First-principles data

Co₃Mo₂Nb₂ (P3m1, no. 156) by HSE06 (remark: doubtful) -> density of states within about 0.4 eV of the Fermi energy 0.600 states/eV per atom, ΔE_mix vs. P6/mmm Mo₄Co₃ and P6/mmm Nb₄Co₃ -18.43 meV per atom
Co₄FeTa (F4̄3m, no. 216), Sc(Ta) defect, 1 in every 4 substituted by r2SCAN -> density of states within about 0.4 eV of the Fermi energy 0.954 states/eV per atom, electron spin polarization in an energy window around E_F -55.70 %, net spin magnetisation per cell 35.55 μ_B, largest atomic spin magnetic moment 3.070 μ_B
Al₆Fe (Cmcm, no. 63) by r2SCAN -> density of states within about 0.4 eV of the Fermi energy 0.297 states/eV per atom
Ga₂Pt₉Y (P4/mmm, no. 123), Hᵢ⁰ defect, calculated in a cell of 24 atoms by HSE06 -> density of states within about 0.4 eV of the Fermi energy 0.395 states/eV per atom
AlIr₃V₂ (P4/mmm, no. 123), Ge(Al) defect, 1 in every 4 substituted by BEEF-vdW -> density of states within about 0.4 eV of the Fermi energy 0.804 states/eV per atom
Al₉Nb₂Ti (Fmmm, no. 69) by r2SCAN -> density of states within about 0.4 eV of the Fermi energy 0.271 states/eV per atom
ordered WGe₀.₇₅Si₁.₂₅ (Amm2, no. 38), Al(Si) defect (next to 3 Ge, 2 Si and 5 W), doped with 20% aluminum by MS2 -> density of states within about 0.4 eV of the Fermi energy 0.252 states/eV per atom
Cu₂CaO₃ (Pmmn, no. 59) by vdW-DF (remark: doubtful: the average over energy may be far from the value at the Fermi level itself, and can even change the other way) -> density of states within about 0.4 eV of the Fermi energy 0.282 states/eV per atom
SnZr₂ (P4/nmm, no. 129) by HSE12 -> density of states within about 0.4 eV of the Fermi energy 0.585 states/eV per atom
W2ReO9 (Cmmm), Ta substituting for W, 1 in 4 by PBEsol -> density of states within about 0.4 eV of the Fermi energy 0.078 states/eV per atom
Zr₃O (R3̄c, no. 167), Se(O) defect, 1 in every 8 substituted by HSE06 -> density of states within about 0.4 eV of the Fermi energy 0.399 states/eV per atom
GaNiFeMn (F4̄3m, no. 216), Al(Ga) defect, 1 in every 8 substituted by r2SCAN -> density of states within about 0.4 eV of the Fermi energy 0.627 states/eV per atom, electron spin polarization in an energy window around E_F 55.40 %, net spin magnetisation per cell 32.81 μ_B, largest atomic spin magnetic moment 3.244 μ_B
gamma′-AlNi₃ (Pm3̄m, no. 221), Co(Al) defect, 1 in every 8 substituted by PBEsol -> density of states within about 0.4 eV of the Fermi energy 0.953 states/eV per atom, electron spin polarization in an energy window around E_F -33.15 %, net spin magnetisation per cell 9.1 μ_B, largest atomic spin magnetic moment 1.948 μ_B
Cu₄RhCa (F4̄3m, no. 216), V(Cu)⁰ defect, calculated in a cell of 24 atoms by HISS -> density of states within about 0.4 eV of the Fermi energy 0.284 states/eV per atom
Ir₃Si (I4/mcm, no. 140), Ge(Si) defect, doped with 12.5% germanium by HSE06 -> density of states within about 0.4 eV of the Fermi energy 0.381 states/eV per atom
Cu₃PdBa₂Sb₄ (P4̄m2, no. 115) by HSE06 (remark: doubtful) -> density of states within about 0.4 eV of the Fermi energy 0.312 states/eV per atom